First-principles data

r2SCAN run on •Si≡Si3 defect near the HfO2/Si(001) interface, 0.7 Å into the Si from interface 2, the lower (001) face of Si against HfO2, total charge 0, reaction: Si-F + H2O → Si-OH + HF (remark: one path at one site in one model; an end point may not be fully relaxed; the path dips below its start; the path dips below its end; not checked against measurements) finished: reaction energy (final less initial state) = 0.30 eV
r2SCAN run on Si dangling bond with mixed Ge/O/Si backbonding near the interface of a HfO2/SiO2 stack on Si0.5Ge0.5(001) pseudomorphic to Si, 0.7 Å into the Si0.5Ge0.5 from interface 1, the upper (001) face of Si0.5Ge0.5 against SiO2, total charge 0, reaction: among the atoms of Si• + H2S, a step that breaks Ge-Si, Hf-S and S-H and forms Si-H and Si-S (remark: one path at one site in one model; not checked against measurements) finished: reaction energy (final less initial state) = 0.05 eV
HSE06+D3(BJ) run on O vacancy near the interface of amorphous HfO2 on single-layer WSe2, 6.3 Å into the amorphous HfO2 from interface 1, total charge 0, reaction: among the atoms of the O vacancy + H2, a step that breaks Hf-O, Hf-O, Hf-O and Hf-H and forms Hf-H and Hf-O (remark: one path at one site in one model; the start differs between HSE06 and r2SCAN; not checked against measurements) finished: reaction energy (final less initial state) = -0.08 eV
HSE06 run on threefold-coordinated Si atom (O_3≡Si•) near the interface of SiO2 on Si(001) (model 3), 3.6 Å into the amorphous SiO2 from interface 2, total charge 0, reaction: Si-H + NH3 → Si-NH2 + H2 (remark: one path at one site in one model; an end point may not be fully relaxed; the reactants have a lower arrangement; the products have a lower arrangement; not checked against measurements) finished: reaction energy (final less initial state) = -0.23 eV
HSE06 run on arsenic dangling bond backed by two gallium atoms in the vicinity of the interface of Al2O3 with arsenic-terminated GaAs(001), 0.7 Å into the GaAs from interface 1, the upper As-terminated (001) face of GaAs against Al2O3, total charge -1, reaction: As-H + H in a bond of the channel → bare As + H2 (remark: one path at one site in one model; the bonds that change differ from those named; the H2 is bound to the site; an end point may not be fully relaxed; the path dips below its end; not checked against measurements) finished: reaction energy (final less initial state) = 1.06 eV
r²SCAN+rVV10 run on O vacancy near the interface of SiO2 on the polar faces of 4H-SiC, 0.4 Å into the amorphous SiO2 from interface 2, the C face, (000-1), of 4H-SiC against SiO2, total charge 0, reaction: Si-C + NH3 → Si-NH2 + H-C (remark: one path at one site in one model; an end point may not be fully relaxed; not checked against measurements) finished: reaction energy (final less initial state) = -0.87 eV
r2SCAN run on oxygen vacancy near the a-HfO2/a-SiO2 interface, 0.6 Å into the amorphous HfO2 from interface 2, total charge +2, reaction: H in the O vacancy + H on a nearby anion → the vacancy + H2 (remark: one path at one site in one model; may include a change elsewhere in the stack; an end point may not be fully relaxed; the reactants have a lower arrangement; the products have a lower arrangement; not checked against measurements) finished: reaction energy (final less initial state) = 0.17 eV
HSE06 run on an N dangling bond (backed by two Si) near the interface of Si3N4 on the polar faces of Al0.25Ga0.75N, 4.8 Å into the amorphous Si3N4 from interface 2, the N face, (000-1), of Al0.25Ga0.75N against Si3N4, total charge 0, reaction: N-H + H′2 → N-H′ + HH′ (remark: one path at one site in one model; not checked against measurements) finished: reaction energy (final less initial state) = 0.00 eV